First-principles data

Ba2O6RhTe (R-3m), p-type carriers; r²SCAN with spin–orbit coupling (remark: The undoped crystal's own electrons and holes change the coefficient by 10 μV/K or more up to 10¹⁸ per cm³ at 900 K, and the second set's often at heavier doping and lower temperature too. Those values hang on the gap, and on giving electrons and holes the same relaxation time. r2SCAN usually makes a gap too narrow. HSE06 gives these bands a gap of 1.47 eV); Seebeck coefficient at 600 K (doping 1e+18 per cm³): 500 μV/K; Seebeck coefficient at 600 K (doping 1e+19 per cm³): 306 μV/K; Seebeck coefficient at 600 K (doping 1e+20 per cm³): 128 μV/K
Ba3CaSe4 (Cmmm); r²SCAN+rVV10; isochoric specific heat at 298 K: 0.253 J/(g K)
AlAuCa (Pnma); PBEsol with spin–orbit coupling; plasma energy (a): 3.1 eV; plasma energy (b): 4.1 eV; plasma energy (c): 3.4 eV
CaAgF3 (Pnma); r²SCAN; highest phonon frequency: 477 cm-1; highest longitudinal phonon frequency at gamma: 477 cm-1; mean phonon frequency: 200 cm-1; Debye temperature of the mean phonon frequency: 384 K; widest phonon gap: 0 cm-1; zero point energy: 37.2 meV/atom